When decomposition of adsorbed RhCl(PF3)2 to adsorbed RhCl(PF3) and adsorbed PF3 on the Rh(211) surface is calculated with RPBE//rev-vdW-DF2 (remark: it probably has a faster way to split; no saddle, as the path falls straight to the products), the highest energy on the proposed pathway, relative to the vapour-phase reactant is -1.99 eV.